Calculated properties

r2SCAN with semicore states run on In2O3 in the amorphous state, In atom (bonded to 6 O at 2.05 to 2.39 Å), pristine, quenched model 6 (remark: such values missed their lab check, which had only other elements; a learned potential made the glass) finished: QCC C_Q for In-115 = -281 MHz
LAK on r2SCAN geometries run on amorphous In-Zn oxide (In:Zn = 2:1), In atom (bonded to 6 O; 2.48 Å from the defect) at interstitial H (charge +1; as a hydroxyl; nearest metals Zn at 2.4 Å, In at 2.5 Å, Zn at 2.5 Å, In at 2.9 Å and Zn at 3.1 Å) (remark: such values missed their lab check, which had only other elements; a learned potential made the glass) finished: QCC C_Q for In-115 = -113 MHz
LAK on r2SCAN geometries run on a-InGaZnO (In:Ga:Zn = 4:1:1), In atom (bonded to 6 O; 3.84 Å from the defect) at an O vacancy (charge +2; the missing O was bonded to 2 In and 1 Ga; nearest metals In at 2.3 Å, Ga at 2.6 Å, In at 2.8 Å, Zn at 3.0 Å and In at 3.8 Å) (remark: such values missed their lab check, which had only other elements; a learned potential made the glass; the sign means little, as η is near 1) finished: QCC C_Q for In-115 = -133 MHz
LAK on r2SCAN geometries run on indium zinc oxide (amorphous, 5 In per 1 Zn), In atom (bonded to 5 O at 2.08 to 2.21 Å), pristine, quenched model 6 (remark: such values missed their lab check, which had only other elements; a learned potential made the glass) finished: QCC C_Q for In-115 = 214 MHz
HSE06 on r2SCAN geometries run on a-InGaZnO (In:Ga:Zn = 2:3:1), In atom (bonded to 5 O; 3.77 Å from the defect) (the lower in coupling of 2 such) at interstitial H (charge -1; as H on metal; nearest metals Ga at 1.6 Å, In at 2.0 Å, Zn at 3.0 Å, Ga at 3.1 Å and In at 3.5 Å) (remark: such values missed their lab check, which had only other elements; a learned potential made the glass; usually not the lowest form at this charge; includes a lasting rearrangement of the glass) finished: QCC C_Q for In-115 = -168 MHz
LAK on r2SCAN geometries run on indium gallium oxide (amorphous, 2 In per 1 Ga), In atom (bonded to 6 O at 2.09 to 2.41 Å), pristine, quenched model 4 (remark: such values missed their lab check, which had only other elements; a learned potential made the glass) finished: QCC C_Q for In-115 = -210 MHz
r²SCAN run on InGaZnO4 (amorphous, quench rate = 3 K/ps), In atom (bonded to 5 O; 2.62 Å from the defect) (the lower in coupling of 2 such) at interstitial H (charge +1; as a hydroxyl; nearest metals In at 2.6 Å, In at 2.6 Å, In at 2.6 Å, Zn at 2.7 Å and Zn at 3.0 Å) (remark: such values missed their lab check, which had only other elements; a learned potential made the glass) finished: QCC C_Q for In-115 = -216 MHz, EFG tensor asymmetry = 0.47
r2SCAN with semicore states run on a-InGaZnO (In:Ga:Zn = 5:1:6), In atom (bonded to 6 O at 2.15 to 2.39 Å), pristine, quenched model 5 (remark: such values missed their lab check, which had only other elements; a learned potential made the glass) finished: QCC C_Q for In-115 = 255 MHz
HSE06 on r2SCAN geometries run on amorphous In-Ga-Zn oxide (In:Ga:Zn = 10:1:1), In atom (neighbours O at 2.08, 2.12, 2.13 and 2.25 Å; H at 1.76 Å; nearest metal In at 3.14 Å; 1.76 Å from the defect) at an O vacancy holding one H (charge +1; as H on metal; the missing O was bonded to 2 In and 1 Ga; nearest metals In at 1.8 Å, In at 2.2 Å, Ga at 2.8 Å, In at 3.2 Å and In at 3.6 Å) (remark: such values missed their lab check, which had only other elements; a learned potential made the glass) finished: QCC C_Q for In-115 = -292 MHz, EFG tensor asymmetry = 0.64
r²SCAN run on indium gallium oxide (amorphous, 1 In per 5 Ga), In atom (with a share of the trapped electrons; neighbours O at 2.17, 2.21, 2.24, 2.32 and 2.33 Å; nearest metal Ga at 2.66 Å; 1.94 Å from the defect) at an O vacancy holding one H (charge -1; as H on metal; the missing O was bonded to 1 In and 2 Ga; nearest metals Ga at 1.7 Å, In at 1.9 Å, Ga at 2.1 Å, Ga at 3.1 Å and Ga at 3.6 Å) (remark: such values missed their lab check, which had only other elements; a learned potential made the glass; metals trap two of the electrons, and in HSE06 such forms are almost never as stable as charge +1) finished: QCC C_Q for In-115 = -242 MHz, EFG tensor asymmetry = 0.52
LAK on r2SCAN geometries run on a-InGaZnO (In:Ga:Zn = 3:2:1), In atom (bonded to 5 O; to 6 O without the defect; 2.70 Å from the defect) at an O vacancy holding one H (charge -1; as H on metal; the missing O was bonded to 4 In; nearest metals In at 1.9 Å, In at 2.1 Å, In at 2.4 Å, In at 2.9 Å and Ga at 3.5 Å) (remark: such values missed their lab check, which had only other elements; a learned potential made the glass; it may ionize in a larger cell; metals trap two of the electrons, and in HSE06 such forms are almost never as stable as charge +1) finished: QCC C_Q for In-115 = 427 MHz
r²SCAN run on amorphous In-Ga oxide (In:Ga = 3:1), In atom (bonded to 6 O; 3.29 Å from the defect) at interstitial H (charge -1; as H on metal; nearest metals In at 1.8 Å, In at 2.0 Å, Ga at 2.9 Å, In at 3.1 Å and In at 3.3 Å) (remark: such values missed their lab check, which had only other elements; a learned potential made the glass; usually not the lowest form at this charge; the sign means little, as η is near 1) finished: QCC C_Q for In-115 = 243 MHz, EFG tensor asymmetry = 0.98
r²SCAN run on a-InGaZnO (In:Ga:Zn = 1:4:1), In atom (bonded to 6 O; 3.21 Å from the defect) at interstitial H (charge -1; as a hydroxyl; nearest metals Ga at 2.5 Å, In at 2.7 Å, In at 2.8 Å, In at 3.2 Å and Ga at 3.2 Å) (remark: such values missed their lab check, which had only other elements; a learned potential made the glass; metals trap two of the electrons, and in HSE06 such forms are almost never as stable as charge +1) finished: QCC C_Q for In-115 = 217 MHz, EFG tensor asymmetry = 0.58
HSE06 on r2SCAN geometries run on indium gallium oxide (amorphous, 1 In per 1 Ga), In atom (bonded to 5 O; 3.57 Å from the defect) at an O vacancy (charge 0; the missing O was bonded to 1 In and 2 Ga; nearest metals Ga at 1.4 Å, In at 1.9 Å, Ga at 2.2 Å, In at 3.6 Å and Ga at 3.7 Å) (remark: such values missed their lab check, which had only other elements; a learned potential made the glass) finished: QCC C_Q for In-115 = -265 MHz
LAK on r2SCAN geometries run on a-InGaZnO (In:Ga:Zn = 1:3:6), In atom (neighbours O at 2.05, 2.05, 2.10 and 2.17 Å; nearest metal Ga at 3.22 Å; 2.55 Å from the defect) at an O vacancy (charge +2; the missing O was bonded to 3 In and 1 Zn; nearest metals Zn at 2.4 Å, In at 2.4 Å, In at 2.5 Å, In at 2.7 Å and In at 2.9 Å) (remark: such values missed their lab check, which had only other elements; a learned potential made the glass; includes a lasting rearrangement of the glass) finished: QCC C_Q for In-115 = -233 MHz, EFG tensor asymmetry = 0.80
r²SCAN run on a-InGaZnO (In:Ga:Zn = 1:1:2), In atom (with a share of the trapped electrons; neighbours O at 2.17, 2.19, 2.25, 2.43 and 2.57 Å; nearest metal Zn at 2.69 Å; 1.89 Å from the defect) at an O vacancy (charge 0; the missing O was bonded to 2 In and 2 Zn; nearest metals Zn at 1.6 Å, In at 1.9 Å, In at 2.4 Å, Zn at 2.6 Å and Ga at 3.3 Å) (remark: such values missed their lab check, which had only other elements; a learned potential made the glass) finished: QCC C_Q for In-115 = -132 MHz, EFG tensor asymmetry = 0.73
r²SCAN run on a-InGaZnO (In:Ga:Zn = 1:2:1), In atom (bonded to 6 O; to 7 O without the defect; 2.34 Å from the defect) at an O vacancy holding one H (charge +1; as H on metal; the missing O was bonded to 1 In and 2 Ga; nearest metals Ga at 1.8 Å, In at 2.3 Å, Zn at 2.8 Å, Zn at 2.8 Å and Zn at 3.1 Å) (remark: such values missed their lab check, which had only other elements; a learned potential made the glass; the sign means little, as η is near 1) finished: QCC C_Q for In-115 = -123 MHz, EFG tensor asymmetry = 0.90
LAK on r2SCAN geometries run on a-InGaZnO (In:Ga:Zn = 1:3:2), In atom (bonded to 5 O; to 6 O without the defect; 2.49 Å from the defect) at an O vacancy (charge 0; the missing O was bonded to 1 In and 2 Ga; nearest metals Ga at 1.6 Å, Ga at 1.8 Å, In at 2.5 Å, Ga at 3.0 Å and Zn at 3.2 Å) (remark: such values missed their lab check, which had only other elements; a learned potential made the glass) finished: QCC C_Q for In-115 = -369 MHz
LAK on r2SCAN geometries run on amorphous In-Ga-Zn oxide (In:Ga:Zn = 3:1:1), In atom (with a share of the trapped electrons; neighbours O at 2.18, 2.19, 2.29 and 2.58 Å; nearest metal Zn at 2.72 Å; 2.22 Å from the defect) at an O vacancy holding one H (charge -1; as H on metal; the missing O was bonded to 2 In and 2 Zn; nearest metals Zn at 1.9 Å, In at 2.2 Å, In at 2.3 Å, Zn at 2.3 Å and Zn at 3.0 Å) (remark: such values missed their lab check, which had only other elements; a learned potential made the glass; it may ionize in a larger cell; metals trap two of the electrons, and in HSE06 such forms are almost never as stable as charge +1; the sign means little, as η is near 1) finished: QCC C_Q for In-115 = -331 MHz, EFG tensor asymmetry = 0.87
r²SCAN run on a-InGaZnO (In:Ga:Zn = 2:1:3), In atom (bonded to 6 O; 3.77 Å from the defect) at an O vacancy (charge 0; the missing O was bonded to 3 In and 1 Zn; nearest metals In at 1.9 Å, Zn at 2.3 Å, In at 2.4 Å, In at 2.5 Å and Zn at 2.8 Å) (remark: such values missed their lab check, which had only other elements; a learned potential made the glass; it may ionize in a larger cell) finished: QCC C_Q for In-115 = -208 MHz, EFG tensor asymmetry = 0.49
LAK on r2SCAN geometries run on indium gallium oxide (amorphous, 1 In per 2 Ga), In atom (bonded to 4 O; to 5 O without the defect; 2.51 Å from the defect) at an O vacancy (charge +2; the missing O was bonded to 1 In and 2 Ga; nearest metals Ga at 2.4 Å, In at 2.5 Å, Ga at 2.5 Å, In at 3.1 Å and Ga at 3.6 Å) (remark: such values missed their lab check, which had only other elements; a learned potential made the glass; includes a lasting rearrangement of the glass) finished: QCC C_Q for In-115 = -357 MHz
HSE06 on r2SCAN geometries run on a-InGaZnO (In:Ga:Zn = 5:1:3), In atom (bonded to 5 O; to 4 O without the defect; 3.64 Å from the defect) at an O vacancy holding one H (charge +1; as H on metal; the missing O was bonded to 4 In; nearest metals In at 2.0 Å, In at 2.0 Å, In at 2.3 Å, In at 3.6 Å and In at 3.6 Å) (remark: such values missed their lab check, which had only other elements; a learned potential made the glass) finished: QCC C_Q for In-115 = 233 MHz